Q: What does HSE06 ΔSCF on r2SCAN+rVV10 geometries give for a C atom (in C2H5; bonded to 2 H and C, and to Si of the surface) of reacted AlEt3 (split into C4H10Al (on O) and C2H5 (on Si)) on a-SiO$_{2}$ with OH coverage of 4.1 nm⁻² (coverage 0.69 per nm²) (remark: not checked against measurements; one small patch, and a learned potential made the glass; the surface is metastable, as it has a lower form; other products may be lower)?
A: The C 1s CLS (ref. C bonded to 2 H, C and Al in AlEt3 gas) is 0.65 eV.

Task: estimate the r2SCAN ΔSCF on r2SCAN+rVV10 geometries result for a C atom (bonded to 3 H and N; one of 6 alike) of intact adsorbed HfCp(NMe2)3 on bare Mo(110) (coverage 0.89 per nm²) (remark: not checked against measurements).
Answer: C 1s core-electron binding energy shift (ΔCEBE) from C attached to 3 H and one N in gaseous CpHf[N(CH3)2]3, with the surface's pre-adsorption work function φ added -0.29 eV, initial-state part of the C 1s shift (relative to C bonded to 3 H and N in gaseous HfCp(NMe2)3, after adding the adsorbate-free surface's work function) 2.24 eV and final-state (screening) part of the C 1s shift (relative to C bonded to 3 H and N in gaseous HfCp(NMe2)3, after adding the adsorbate-free surface's work function) -2.53 eV

Q: What does PBEsol ΔSCF on r2SCAN+rVV10 geometries give for a C atom (in C4F5; bonded to 2 F and C) of reacted hexafluorobutadiene (split into C4F5 (on Ni and Si) and F (on Si)) on clean NiSi(010) surface (indexed in Pnma with b as the shortest axis) (coverage 0.89 per nm²) (remark: not checked against measurements; the thin slab distorts; the surface is metastable, as it has a lower form; other products may be lower)?
A: The C 1s core-level shift (CLS) referenced to C with 2 F and one C as neighbors in the free C$_{4}$F$_{6}$ molecule, with the surface's pre-adsorption work function added is -3.87 eV.

Q: What does r2SCAN ΔSCF on r2SCAN+rVV10 geometries give for a C atom (in C6H5CoO; bonded to O and Co, and to 3 Rh of the surface) of the adsorbed product of the step CoCp(CO)2 → Co(C5H5)(CO)* + CO* on clean Rh(111) (coverage 1.01 per nm²) (remark: not checked against measurements; the product may have lower forms)?
A: The C 1s binding energy shift vs. C bound to O and Co in gaseous CpCo(CO)2 (adsorbate-free surface's work function added) is -2.39 eV, the initial-state part of the C 1s shift (relative to C bonded to O and Co in gaseous CoCp(CO)2, after adding the adsorbate-free surface's work function) is 0.80 eV and the final-state (screening) part of the C 1s shift (relative to C bonded to O and Co in gaseous CoCp(CO)2, after adding the adsorbate-free surface's work function) is -3.19 eV.